Computed values

HfTiCrMn3 (R3m) was studied in DFT-r2SCAN, where its mean atomic volume equals 14.8 Å^3/atom.
Sc2RhO5 (C2/c) was studied in DFT-HSE06, where its mean atomic volume equals 11.5 Å^3/atom.
Within DFT-r2SCAN, BaGeO2 (Cmcm) is found to have a mean atomic volume of 20.0 Å^3/atom.
Within DFT-r2SCAN, La2Mn3Ni4Ga3 (P6/mmm) is found to have a mean atomic volume of 16.7 Å^3/atom.
CaMnAs (P4/nmm) was studied in DFT-r2SCAN, where its mean atomic volume equals 20.9 Å^3/atom.
SrLa2MnO6 (Pnma) was studied in r²SCAN+U, where its mean atomic volume equals 13.9 Å^3/atom.
Within r²SCAN+U, orthorhombic calcium manganese oxide is found to have a mean atomic volume of 10.3 Å^3/atom.
La2NbO4 (P4/n) was studied in DFT-r2SCAN, where its mean atomic volume equals 16.6 Å^3/atom.
SrMo2SnAs6 (P-1) was studied in DFT-r2SCAN, where its mean atomic volume equals 21.8 Å^3/atom.
LaTeSO6 (C2/m) was studied in r²SCAN+rVV10, where its mean atomic volume equals 15.1 Å^3/atom.
Within r²SCAN+rVV10, Sc2SbTe5 (P3m1) is found to have a mean atomic volume of 31.0 Å^3/atom.
AlGe3MoN5 (P-1) was studied in DFT-r2SCAN, where its mean atomic volume equals 12.3 Å^3/atom.
Within DFT-r2SCAN, Ba3Cr2S7 (P21/m) is found to have a mean atomic volume of 27.2 Å^3/atom.
Within DFT-r2SCAN, YCoGe (P4/nmm) is found to have a mean atomic volume of 18.6 Å^3/atom.
Within r²SCAN+U, Sr3MnTc2O9 (C2/c) is found to have a mean atomic volume of 12.2 Å^3/atom.
MnScO3 (P-1) was studied in r²SCAN+U, where its mean atomic volume equals 11.1 Å^3/atom.
AuGeSe3 (P-1) was studied in r²SCAN+rVV10, where its mean atomic volume equals 26.9 Å^3/atom.
Within DFT-r2SCAN, Mo5N4 (P21/c) (spin polarisation off) is found to have a mean atomic volume of 10.7 Å^3/atom.
Fe5Pd6Pt7 (Pmm2) was studied in DFT-r2SCAN, where its mean atomic volume equals 14.4 Å^3/atom.
PbMg2O4 (P4122) was studied in HSEsol, where its mean atomic volume equals 11.9 Å^3/atom.
Within r²SCAN+rVV10, NiHfTe4 (P-3m1) is found to have a mean atomic volume of 26.6 Å^3/atom.
Within DFT-r2SCAN, LiVF3 (P6322) is found to have a mean atomic volume of 11.0 Å^3/atom.
Within DFT-r2SCAN, HfZr2C (Cm) is found to have a mean atomic volume of 18.4 Å^3/atom.
Cr2Si (P-62m) (spin polarisation off) was studied in DFT-r2SCAN, where its mean atomic volume equals 11.7 Å^3/atom.